Within HSE06, Mg3SeTe2 (space group Immm) (remark: without LO-TO splitting) is found to have a highest phonon wavenumber at q = 0 (without LO–TO splitting) of 228 1/cm.

Cu3KP2Rb2 (space group R-3m) was studied in GGA-PBEsol (remark: without LO-TO splitting), where its highest phonon wavenumber at q = 0 (without LO–TO splitting) equals 370 1/cm.

Nb4Se3S (space group P-6m2) was studied in GGA-PBEsol (remark: without LO-TO splitting), where its highest phonon wavenumber at q = 0 (without LO–TO splitting) equals 377 1/cm.

CoFe2Pd3 (space group P2/m) was studied in PET-OMat-S (machine-learned potential) (remark: without LO-TO splitting), where its highest phonon wavenumber at q = 0 (without LO–TO splitting) equals 238 1/cm.

Within PET-OMAD-S (machine-learned potential), Nb2TaTiW2 (space group Cmmm) (remark: without LO-TO splitting) is found to have a highest phonon wavenumber at q = 0 (without LO–TO splitting) of 193 1/cm.

Within r²SCAN, Cl6Ge2RbTl (space group R3) (remark: doubtful: it relaxed to a cell whose proportions differ from the given one's by over 8%; without LO-TO splitting) is found to have a highest phonon wavenumber at q = 0 (without LO–TO splitting) of 311 1/cm.

Within HSE06, Ba4SrTe5 (space group R-3m) (+1.2% uniaxial strain along [0001]) (remark: without LO-TO splitting) is found to have a highest phonon wavenumber at q = 0 (without LO–TO splitting) of 144 1/cm.

Within GGA-PBEsol, LiTe2Y (space group P-3m1) (remark: without LO-TO splitting) is found to have a highest phonon wavenumber at q = 0 (without LO–TO splitting) of 300 1/cm.

Within GGA-PBEsol, FeNb2PtSn2 (space group I-42d) (biaxial ε_∥ = -3%, (100) plane) (remark: without LO-TO splitting) is found to have a highest phonon wavenumber at q = 0 (without LO–TO splitting) of 292 1/cm.

MoTa2 (space group P4/nmm) was studied in GGA-PBEsol (remark: without LO-TO splitting), where its highest phonon wavenumber at q = 0 (without LO–TO splitting) equals 244 1/cm.

Within r²SCAN, CuFeN (space group P4/nmm) (under 8 GPa pressure) (remark: without LO-TO splitting) is found to have a highest phonon wavenumber at q = 0 (without LO–TO splitting) of 555 1/cm.

Within MACE-MPA-0 (machine-learned potential), Al2S3 (space group Pbcn) (remark: without LO-TO splitting) is found to have a highest phonon wavenumber at q = 0 (without LO–TO splitting) of 403 1/cm.